Calculations on glassy Al0.74B0.26O1.5 with r2SCAN+rVV10 (remark: a learned potential made the glass; this method failed its lab check; its conductivities tend to be low) yield a thermal conductivity at 300 K from Allen-Feldman theory of 1.24 W m-1 K-1 and a thermal diffusivity α at 300 K of 0.527 mm²/s.
Calculations on glassy Si0.64Mg0.36O1.64 with r2SCAN+rVV10 (remark: a learned potential made the glass; this method failed its lab check; its conductivities tend to be low) yield a thermal conductivity at 300 K from Allen-Feldman theory of 0.975 W m-1 K-1 and a thermal diffusivity α at 300 K of 0.483 mm²/s.
With r2SCAN+rVV10, we obtain for amorphous Ti52Ga48 oxide (remark: a learned potential made the glass; this method failed its lab check; its conductivities tend to be low) a thermal conductivity at 300 K from Allen-Feldman theory of 1.03 W m-1 K-1 and a thermal diffusivity α at 300 K of 0.396 mm²/s.
With r2SCAN+rVV10, we obtain for glassy Si0.52Y0.37Al0.11O1.76 (remark: a learned potential made the glass; this method failed its lab check; its conductivities tend to be low) a thermal conductivity at 300 K from Allen-Feldman theory of 0.751 W m-1 K-1 and a thermal diffusivity α at 300 K of 0.363 mm²/s.
Calculations on glassy Hf0.74La0.26OxNy (N/(N+O) = 0.41) with r2SCAN+rVV10 (remark: a learned potential made the glass; this method failed its lab check; its conductivities tend to be low) yield a thermal conductivity at 300 K from Allen-Feldman theory of 0.753 W m-1 K-1 and a thermal diffusivity α at 300 K of 0.331 mm²/s.
Calculations on glassy Zr0.5Ti0.3Pb0.2O1.8 with r2SCAN+rVV10 (remark: a learned potential made the glass; this method failed its lab check; its conductivities tend to be low) yield a thermal conductivity at 300 K from Allen-Feldman theory of 0.818 W m-1 K-1 and a thermal diffusivity α at 300 K of 0.347 mm²/s.
Calculations on glassy Ge24Sb43Se26Te7 with r2SCAN+rVV10 (remark: a learned potential made the glass; this method failed its lab check; its conductivities tend to be low) yield a thermal conductivity at 300 K from Allen-Feldman theory of 0.163 W m-1 K-1 and a thermal diffusivity α at 300 K of 0.121 mm²/s.
With r2SCAN+rVV10, we obtain for glassy In0.73Si0.14W0.13O1.765 (remark: a learned potential made the glass; this method failed its lab check; its conductivities tend to be low) a thermal conductivity at 300 K from Allen-Feldman theory of 0.663 W m-1 K-1 and a thermal diffusivity α at 300 K of 0.281 mm²/s.
Calculations on glassy Si-N (25 at.% N, balance Si, 2.549 g/cc) with r2SCAN+rVV10 (remark: a learned potential made the glass; this method failed its lab check; its conductivities tend to be low) yield a thermal conductivity at 300 K from Allen-Feldman theory of 0.820 W m-1 K-1 and a thermal diffusivity α at 300 K of 0.451 mm²/s.
Calculations on amorphous As47Se53 with r2SCAN+rVV10 (remark: a learned potential made the glass; this method failed its lab check; its conductivities tend to be low) yield a thermal conductivity at 300 K from Allen-Feldman theory of 0.150 W m-1 K-1 and a thermal diffusivity α at 300 K of 0.110 mm²/s.
With r2SCAN+rVV10, we obtain for amorphous Ti82Ba18 oxide (remark: a learned potential made the glass; this method failed its lab check; its conductivities tend to be low) a thermal conductivity at 300 K from Allen-Feldman theory of 0.922 W m-1 K-1 and a thermal diffusivity α at 300 K of 0.385 mm²/s.
With r2SCAN+rVV10, we obtain for glassy As28Sb6Se14Te52 (remark: a learned potential made the glass; this method failed its lab check; its conductivities tend to be low) a thermal conductivity at 300 K from Allen-Feldman theory of 0.135 W m-1 K-1 and a thermal diffusivity α at 300 K of 0.112 mm²/s.
Calculations on glassy Si–N–H (31 at.% Si, 43 at.% N and 26 at.% H, 2.112 g/cc) with r2SCAN+rVV10 (remark: a learned potential made the glass; this method failed its lab check; its conductivities tend to be low) yield a thermal conductivity at 300 K from Allen-Feldman theory of 0.800 W m-1 K-1 and a thermal diffusivity α at 300 K of 0.457 mm²/s.
Calculations on glassy La0.61Ti0.39O1.695 with r2SCAN+rVV10 (remark: a learned potential made the glass; this method failed its lab check; its conductivities tend to be low) yield a thermal conductivity at 300 K from Allen-Feldman theory of 0.778 W m-1 K-1 and a thermal diffusivity α at 300 K of 0.342 mm²/s.
Calculations on glassy Si–B–N–H (15 at.% Si, 22 at.% B, 31 at.% N and 32 at.% H, 1.967 g/cc) with r2SCAN+rVV10 (remark: a learned potential made the glass; this method failed its lab check; its conductivities tend to be low) yield a thermal conductivity at 300 K from Allen-Feldman theory of 0.758 W m-1 K-1 and a thermal diffusivity α at 300 K of 0.416 mm²/s.
Calculations on glassy Te0.8As0.2 with r2SCAN+rVV10 (remark: a learned potential made the glass; this method failed its lab check; its conductivities tend to be low) yield a thermal conductivity at 300 K from Allen-Feldman theory of 0.139 W m-1 K-1 and a thermal diffusivity α at 300 K of 0.118 mm²/s.